compound & space group & case & method & result \\
\hline
TiCo2Al2 & R3m & -3% uniaxial strain along [0001] & MS0 & average DOS within approximately ±0.2 eV of the Fermi level 0.784 states/eV per atom; spin polarization near E$_{F}$ -19.73 %; max. atomic spin moment m$_{s}$ 1.416 μB \\
ordered Ta$_{0.75}$Nb$_{0.25}$N & Imm2, no. 44 & -0.5% biaxial strain in the (010) plane & rSCAN & average DOS within approximately ±0.2 eV of the Fermi level 0.033 states/eV per atom \\
NbV$_{5}$ & P$\bar{3}$m1, no. 164 & - & DFT (LDA) & average DOS within approximately ±0.2 eV of the Fermi level 1.662 states/eV per atom \\
Ru$_{2}$RhAl$_{3}$ & P4/mmm, no. 123 & - & DFT-r2SCAN & average DOS within approximately ±0.2 eV of the Fermi level 0.572 states/eV per atom \\
NiIr$_{2}$Cu$_{5}$ & Pmmm, no. 47 & on the lattice of NiAg2Cu5 & DFT-r2SCAN & average DOS within approximately ±0.2 eV of the Fermi level 1.006 states/eV per atom \\
orthorhombic NbRh2Ru2W & Imm2 & lattice fixed to that of NbWRu2Co2 & DFT-PBEsol & average DOS within approximately ±0.2 eV of the Fermi level 1.088 states/eV per atom \\
ThCu$_{2}$Sb$_{2}$ & P$\bar{3}$m1, no. 164 & +1.5% biaxial strain in the (0001) plane & DFT-r2SCAN & average DOS within approximately ±0.2 eV of the Fermi level 0.078 states/eV per atom; E$_{strained}$ − E$_{unstrained}$ 5.638 meV atom⁻¹; average in-plane normal stress (+ tensile, − compressive) 2.620 GPa \\
Sc$_{4}$AuAg$_{2}$Cd & R$\bar{3}$m, no. 166 & +3% uniaxial strain along [0001] & DFT-r2SCAN & average DOS within approximately ±0.2 eV of the Fermi level 0.735 states/eV per atom; E$_{strained}$ − E$_{unstrained}$ 7.310 meV atom⁻¹; uniaxial stress (tension positive) 3.650 GPa \\
ReFeRhGe & F$\bar{4}$3m, no. 216 & - & HISS & average DOS within approximately ±0.2 eV of the Fermi level 0.388 states/eV per atom; spin polarization near E$_{F}$ 37.79 %; max. atomic spin moment m$_{s}$ 2.456 μB \\
TiCu$_{2}$Ga$_{5}$ & I4/mmm, no. 139 & - & DFT-r2SCAN & average DOS within approximately ±0.2 eV of the Fermi level 0.264 states/eV per atom \\
Ta$_{5}$Nb & P$\bar{3}$m1, no. 164 & -1.5% uniaxial strain along [0001] & vdW-DF3-opt1 & average DOS within approximately ±0.2 eV of the Fermi level 1.320 states/eV per atom \\
Sr$_{2}$Zn$_{4}$Ga$_{3}$Sn & P$\bar{4}$m2, no. 115 & +2.4% biaxial strain in the (110) plane & DFT-PBEsol & average DOS within approximately ±0.2 eV of the Fermi level 0.351 states/eV per atom; E$_{strained}$ − E$_{unstrained}$ 7.375 meV atom⁻¹; average in-plane normal stress (+ tensile, − compressive) 2.362 GPa \\